First-principles data

formula & symmetry & theory & remark & result \\
\hline
Nb2VFe3Ir3Ni3 & P-1 & PBEsol & doubtful & average volume per atom 12.7 A^3/atom \\
copper metavanadate & P-1, triclinic & MACE-MPA-0 (machine-learned potential) & without LO-TO splitting & maximum zone-center phonon frequency (no LO-TO splitting) 869 cm⁻¹ \\